Simulation summary

Calculations on the (0001) surface of BaNi3V2O8(OH)2 (R-3m) (ending in half a plane of BaO2 over H, from the bulk band edges) with HSE yield an ionization potential (IP) of 5.88 eV.